Calculated properties

compound & case & functional & remark & d$_{min}$(Mn-N) at the Mn solute [Å] & d$_{min}$(Mn-Mo) at the Mn solute [Å] & d$_{min}$(Mn-Si) at the Mn solute [Å] & Bader charge of the manganese solute [e] & Hirshfeld magnetic moment on the Mn solute atom [Bohr magnetons] & Mn solute Voronoi volume [Å³] \\
\hline
Mn segregant at the coincidence interface between Mo(110) and β-Si$_{3}$N$_{4}$(0001) & solute at its lowest-energy site, one per 1.05 nm², with Si$_{3}$N$_{4}$ strained 3.6% and 1.5% to fit a 15:2 surface-cell match at 19.5° rotation & r2SCAN meta-GGA & an idealized interface, with no sites tried inside the Si3N4 & 2.11 & 2.65 & 2.67 & 0.43 & 3.27 & 14.4 \\